Calculated properties

1. K2TaNbO6 (space group R3m), Hf substituting for Nb, 1 in 4: DFT (PBE) theoretical largest gap near EF 2.247 eV, theoretical electronic gap between occupied and empty levels 0.000 eV [experiment: undoped KTa0.5Nb0.5O3 (alloy): band gap 3.6 eV]
2. trigonal N3 Nb2 (10-10) surface (space group P-3m1, No. 164), thickness t = 7.8 Å: PET-MAD-S 1.6 (machine-learned potential) surface energy γ 2.5 J m⁻²